Simulation summary

r2SCAN run on Ac1 O4 Ta1 (Cmc2₁, orthorhombic) finished: negative of the energy of reaction with solid silicon = 0.79 eV per Si atom, first-step mass gain due to Si uptake = 8.0 %